formula  case  functional  remark  result
surface step Ru(acac)2(CO)₂* → Ru(acac)2(CO)* + CO* on a slab of Ru(101̄5) carrying 8.9 preadsorbed H atoms per nm²  1.69 nm² cell, acac: acetylacetonate  RPBE//rev-vdW-DF2  the reactant is unbound in this method, so this means little  intrinsic activation energy of the surface step, from the adsorbed reactant 0.03 eV
amorphous In-Ga-O with In:Ga = 2:1  Ga atom (neighbours O at 1.95, 1.95, 1.97, 1.97 and 2.08 Å; H at 1.74 Å; nearest metal In at 2.78 Å; 1.74 Å from the defect) at an O vacancy holding one H (charge -1; as H on metal; the missing O was bonded to 2 In and 1 Ga; nearest metals Ga at 1.8 Å, In at 2.0 Å, In at 2.4 Å, In at 3.4 Å and In at 3.5 Å)  HSE06 ΔSCF on r2SCAN geometries  not checked against measurements; a learned potential made the glass; it may ionize in a larger cell; metals trap two of the electrons, and in HSE06 such forms are almost never as stable as charge +1; includes a lasting rearrangement of the glass; without the cell's charged background, about 0.2 eV higher per unit of positive charge  XPS chemical shift ΔE_b of the Ga 2p level relative to its mean in the defect-free film -0.31 eV